[HSEsol] SrZn2 (P63/mmc): density of states within about 0.4 eV of the Fermi level = 0.437 states/eV per atom